First-principles data

The (111) facet of TiNb3WOsB4 in Pm was studied in r2SCAN meta-GGA, where its surface energy equals 3.3 J/m2.
Within r2SCAN meta-GGA, the (110) facet of SrCaMgTeO6 in Pc is found to have a surface energy of 1.5 J/m2.